Relaxed structures from a DFT study of Sc on Al's site next to Zr on Al's site in AlN (P63mc)

They can include metastable forms, forms that only their symmetry keeps from distorting, and reference structures, such as a clean host or a free molecule. Many lattices were held, and may come from another functional. Learned potentials proposed many of the starting structures, and made any amorphous part.

A supercell with the defect (78 Al, 80 N, 1 Sc and 1 Zr atoms, charge -1, net moment 2 μB), relaxed in HSE06:
160
Lattice="-12.4285 0 0 6.2142 -5.3817 9.9579 -1.5536 13.4542 0" pbc="T T T"
Al -12.411 1.797 0.021
Al -9.315 1.796 0.009
Al -7.77 4.489 0.003
Al -4.665 4.497 0.009
Al -1.54 4.497 0.013
Al -12.423 7.176 0.008
Al -6.219 7.179 0.002
Al -3.107 7.175 0.002
Al -10.879 9.867 0.049
Al -1.554 9.865 0.005
Al -3.105 12.55 0.007
N -10.886 -0.885 1.883
N -7.754 -0.887 1.885
N -4.662 -0.904 1.894
N -1.561 -0.899 1.901
N -9.319 1.792 1.907
N -6.213 1.803 1.89
N -3.099 1.799 1.883
N 0.008 1.799 1.915
N -10.872 4.472 1.894
N -7.768 4.483 1.901
N -4.666 4.492 1.907
N -1.546 4.479 1.903
N -9.317 7.155 1.881
N -6.22 7.174 1.902
N -3.112 7.172 1.895
N -0.001 7.157 1.901
N -7.76 9.869 1.884
N -4.67 9.866 1.888
N -1.569 9.87 1.898
N -10.889 9.861 1.984
Al -10.873 0.9 2.503
Al -7.755 0.905 2.487
Al -4.654 0.9 2.457
Al -1.558 0.903 2.476
Al -9.317 3.584 2.493
Al -6.213 3.588 2.488
Al -3.109 3.583 2.475
Al 0.002 3.589 2.498
Al -10.865 6.266 2.477
Al -7.767 6.272 2.502
Al -4.665 6.28 2.497
Al -1.566 6.265 2.487
Al -9.285 8.942 2.481
Al -0.054 8.938 2.524
Al -6.215 8.969 2.491
Al -3.126 8.967 2.481
Al -10.875 11.711 2.483
Al -7.767 11.659 2.486
Al -4.666 11.659 2.485
Al -1.557 11.672 2.477
N -9.318 -1.589 4.335
N -9.157 8.867 4.333
N -6.219 -1.797 4.391
N -3.113 -1.791 4.389
N -0.012 -1.758 4.363
N -7.743 0.938 4.385
N -4.662 0.894 4.375
N -1.562 0.909 4.382
N 1.538 0.928 4.401
N -9.313 3.581 4.39
N -6.205 3.592 4.388
N -3.124 3.572 4.38
N -0.006 3.593 4.398
N -7.752 6.246 4.401
N -1.6 6.22 4.369
N 1.576 6.246 4.362
N -4.664 6.277 4.395
N -0.22 8.839 4.399
N -6.193 8.962 4.383
N -3.169 8.963 4.363
Al -0.021 7.062 4.941
Al -1.652 9.904 4.941
Sc 1.561 9.873 4.935
Al -4.666 -0.895 4.973
Al -1.565 -0.881 4.972
Al 1.541 -0.87 4.991
Al -7.753 -0.846 4.984
Al -9.316 1.79 4.978
Al -6.197 1.808 4.976
Al -3.118 1.789 4.971
Al -0.012 1.801 4.979
Al -7.758 4.468 4.984
Al -4.658 4.487 4.976
Al -1.578 4.456 4.983
Al 1.561 4.466 4.981
Al -9.309 7.15 4.991
Al -6.214 7.173 4.981
Al -3.107 7.179 4.972
Al -7.731 9.852 4.984
Al -4.676 9.869 4.984
N -0.238 -3.454 6.813
N -0.011 6.884 6.81
N -6.149 -3.587 6.881
N -3.143 -3.58 6.88
N -4.662 -0.892 6.875
N 1.553 -0.887 6.899
N -7.722 -0.826 6.882
N -1.585 -0.849 6.872
N -6.197 1.819 6.882
N -3.126 1.793 6.878
N -0.006 1.791 6.879
N 3.117 1.785 6.883
N -1.589 4.423 6.884
N 1.579 4.429 6.878
N -7.76 4.474 6.889
N -4.661 4.489 6.881
N -9.316 7.166 6.9
N -6.209 7.169 6.889
N -3.106 7.177 6.883
N 3.391 -3.418 7.027
Zr 0.036 8.984 7.095
Al -6.213 -1.795 7.463
Al -3.112 -1.788 7.461
Al -0.042 -1.739 7.47
Al 3.165 -1.699 7.516
Al -7.743 0.93 7.476
Al -4.665 0.892 7.467
Al -1.568 0.919 7.467
Al 1.551 0.908 7.472
Al -6.203 3.598 7.482
Al -3.133 3.57 7.483
Al -0.003 3.581 7.462
Al 3.122 3.567 7.474
Al -1.583 6.208 7.473
Al 1.575 6.213 7.471
Al -7.761 6.268 7.475
Al -4.658 6.275 7.477
Al -9.222 8.973 7.519
Al -6.201 8.965 7.481
Al -3.166 8.98 7.479
N -4.648 -4.484 9.378
N -1.557 -4.482 9.373
N 1.567 -4.478 9.397
N 4.704 -4.5 9.412
N -6.211 -1.795 9.369
N -3.104 -1.793 9.367
N -0.003 -1.778 9.37
N 3.114 -1.743 9.41
N -4.662 0.893 9.367
N -1.555 0.902 9.366
N 1.55 0.911 9.372
N 4.669 0.912 9.377
N -6.206 3.592 9.387
N -3.122 3.587 9.39
N -0.003 3.587 9.362
N 3.111 3.586 9.373
N -7.762 6.272 9.373
N -4.657 6.271 9.385
N -1.558 6.27 9.366
N 1.56 6.269 9.367
Al 0.02 -3.588 9.937
Al 3.117 -3.58 9.909
Al 0.004 7.189 9.938
Al -4.659 -0.903 9.954
Al -3.109 1.786 9.955
Al -1.552 4.484 9.955
Al 1.55 4.482 9.955
Al -6.215 7.179 9.956
Al -3.097 7.18 9.953
